At the DFT (r2SCAN) level, Cu1 In4 Mn1 S8 (R3m, No. 160) shows a plasma frequency of 0.82 eV, a rms Fermi velocity of 1.53 ×10⁵ m/s, a resistivity times mean free path of 138 ×10⁻¹⁶ Ω m², a lowest plasma frequency of 0.55 eV, a highest plasma frequency of 0.93 eV and a resistivity times mean free path along best axis of 111 ×10⁻¹⁶ Ω m².
At the DFT (r2SCAN) level, B1 Pd3 (P6_322, No. 182) shows a plasma frequency of 5.26 eV, a rms Fermi velocity of 6.47 ×10⁵ m/s, a resistivity times mean free path of 11.9 ×10⁻¹⁶ Ω m², a lowest plasma frequency of 5.03 eV, a highest plasma frequency of 5.70 eV and a resistivity times mean free path along best axis of 10.2 ×10⁻¹⁶ Ω m².
According to DFT (r2SCAN), TaFe2Ni (P4/mmm) has a plasma frequency of 4.15 eV, a rms Fermi velocity of 4.18 ×10⁵ m/s, a resistivity times mean free path of 13.0 ×10⁻¹⁶ Ω m², a lowest plasma frequency of 4.07 eV, a highest plasma frequency of 4.30 eV and a resistivity times mean free path along best axis of 11.3 ×10⁻¹⁶ Ω m².
At the r2SCAN+rVV10 level, Ba4 Ni1 Rh2 Zn1 (P-6m2, No. 187) shows a plasma frequency of 1.40 eV, a rms Fermi velocity of 2.73 ×10⁵ m/s, a resistivity times mean free path of 74.5 ×10⁻¹⁶ Ω m², a lowest plasma frequency of 0.40 eV, a highest plasma frequency of 1.69 eV and a resistivity times mean free path along best axis of 51.5 ×10⁻¹⁶ Ω m².
At the DFT (r2SCAN) level, Al4 Cu1 Sc5 (P4/mmm, No. 123) shows a plasma frequency of 3.24 eV, a rms Fermi velocity of 3.73 ×10⁵ m/s, a resistivity times mean free path of 19.7 ×10⁻¹⁶ Ω m², a lowest plasma frequency of 2.88 eV, a highest plasma frequency of 3.41 eV and a resistivity times mean free path along best axis of 18.5 ×10⁻¹⁶ Ω m².
At the DFT (r2SCAN) level, Ga1 Ir2 La2 (C2/c, No. 15) shows a plasma frequency of 2.23 eV, a rms Fermi velocity of 3.17 ×10⁵ m/s, a resistivity times mean free path of 33.8 ×10⁻¹⁶ Ω m², a lowest plasma frequency of 2.16 eV, a highest plasma frequency of 2.31 eV and a resistivity times mean free path along best axis of 31.1 ×10⁻¹⁶ Ω m².
According to DFT (r2SCAN), P2 S3 Si1 Y6 (C2/m, No. 12) has a plasma frequency of 4.26 eV, a rms Fermi velocity of 7.91 ×10⁵ m/s, a resistivity times mean free path of 22.0 ×10⁻¹⁶ Ω m², a lowest plasma frequency of 4.09 eV, a highest plasma frequency of 4.36 eV and a resistivity times mean free path along best axis of 20.6 ×10⁻¹⁶ Ω m².
At the DFT (r2SCAN) level, Au2 Fe1 Pd3 (Cmmm, No. 65) shows a plasma frequency of 5.13 eV, a rms Fermi velocity of 6.20 ×10⁵ m/s, a resistivity times mean free path of 14.4 ×10⁻¹⁶ Ω m², a lowest plasma frequency of 5.06 eV, a highest plasma frequency of 5.19 eV and a resistivity times mean free path along best axis of 13.3 ×10⁻¹⁶ Ω m².